Task: estimate the hybrid DFT (HSE06) result for CaCrH5 (Pnma, no. 62).
Answer: calculated bandgap 1.07 eV